First-principles data

Q: What does r2SCAN ΔSCF on r2SCAN+rVV10 geometries give for a C atom (in C5H2F6O2; bonded to 3 F and C; one of 2 alike) of reacted hexafluoroacetylacetone (enol) (turned into C6H5F6O2 (with CH3 from the slab, on Si)) on amorphous SiO2 with 4.1 Si-CH3 per nm² (coverage 0.69 per nm²) (remark: not checked against measurements; one small patch, and a learned potential made the glass; other products may be lower)?
A: The C 1s core-level shift (CLS) referenced to C in gas-phase hfacH bound to 3 F and C with bond lengths to heavy atoms of 1.34, 1.34, 1.34 and 1.52 Å is -1.71 eV, the initial-state part of the C 1s shift (relative to C bonded to 3 F and C in gaseous Hhfac, 1.34, 1.34, 1.34 and 1.52 Å from its heavy neighbours) is -0.92 eV and the final-state (screening) part of the C 1s shift (relative to C bonded to 3 F and C in gaseous Hhfac, 1.34, 1.34, 1.34 and 1.52 Å from its heavy neighbours) is -0.79 eV.